Simulation summary

We ran RPBE on Co_3 on O-terminated TiN(111), O filling every site of the next N layer (unreacted adsorbed state) (remark: the same calculation in r2SCAN+rVV10 missed its lab check; rests on an intact structure that is metastable against reacting with the surface; an idealized termination) and found that its energy of the heaped or upright form less the flat-lying form is 0.06 eV.